1. orthorhombic SrRu2GeSi (Fdd2): PBE magnetic moment per atom 0.00 μB per atom
2. monoclinic LiTlCoS2 (P2_1/c): r2SCAN magnetic moment per atom 0.00 μB per atom
3. monoclinic AgFeCl5 (P2_1/m): r2SCAN+rVV10 (remark: the magnetic order is undecided) magnetic moment per atom 0.57 μB per atom
4. orthorhombic K2Ni(O2)2 (Immm): r2SCAN+U magnetic moment per atom 0.00 μB per atom
5. ScBe2C2 (P63/mmc): r2SCAN magnetic moment per atom 0.00 μB per atom
6. BiFeO3 (Pbam): r2SCAN+U magnetic moment per atom 0.00 μB per atom [experiment: BiFeO3 (perovskite): saturation moment per atom = 0.01 μB (in a saturating field, 5 K, weak ferromagnetism of canted antiferromagnet, epitaxial film, SQUID magnetometry)]
7. orthorhombic BaCo2O4 (Ima2): PBE+U magnetic moment per atom 0.00 μB per atom
8. rhombohedral Ta5GeC4 (R3m): r2SCAN magnetic moment per atom 0.00 μB per atom
9. rhombohedral Sr2AlSbO6 (R-3m): r2SCAN magnetic moment per atom 0.00 μB per atom
10. hexagonal Sc5Pt3C (P6_3/mcm): r2SCAN magnetic moment per atom 0.00 μB per atom
11. orthorhombic RbCuS (Pnma): PBE magnetic moment per atom 0.00 μB per atom
12. YThPSe3 (P21/m): r2SCAN+rVV10 magnetic moment per atom 0.00 μB per atom
13. CdNiVO4 (Imma): r2SCAN magnetic moment per atom 0.43 μB per atom
14. tetragonal Zr3V4Ge4 (I4/mmm): PBEsol magnetic moment per atom 0.00 μB per atom
15. Rb3Mn2Br7 (I4/mmm): r2SCAN+U+rVV10 magnetic moment per atom 0.00 μB per atom
16. rhombohedral Ac3SbTe3 (R3c): r2SCAN+rVV10 magnetic moment per atom 0.00 μB per atom